1. La8NiSn2 in C2/m: r2SCAN 5d-projected electron count per La site in the occupied bands 2.3, La 5d-band center vs. E_F (occupied states) -1.43 eV, 4f-projected electron count per La site in the occupied bands 0.2, La 4f-band center vs. E_F (occupied states) -1.12 eV, 3d-projected electron count per Ni site in the occupied bands 8.8, Ni 3d-band center vs. E_F (occupied states) -2.24 eV
2. NdPt in Cmcm: r2SCAN 5d-projected electron count per Nd site in the occupied bands 2.1, Nd 5d-band center vs. E_F (occupied states) -2.69 eV, 5d-projected electron count per Pt site in the occupied bands 9.0, Pt 5d-band center vs. E_F (occupied states) -3.31 eV
3. Fe3PtAs4 in #6: r2SCAN 4p-projected electron count per As site in the occupied bands 3.7, As 4p-band center vs. E_F (occupied states) -4.43 eV
4. Sr2Pd5Ga3 in Ibam: r2SCAN 4d-projected electron count per Pd site in the occupied bands 9.4, Pd 4d-band center vs. E_F (occupied states) -3.17 eV, 4s-projected electron count per Ga site in the occupied bands 1.4, Ga 4s-band center vs. E_F (occupied states) -6.53 eV, 4p-projected electron count per Ga site in the occupied bands 2.2, Ga 4p-band center vs. E_F (occupied states) -2.91 eV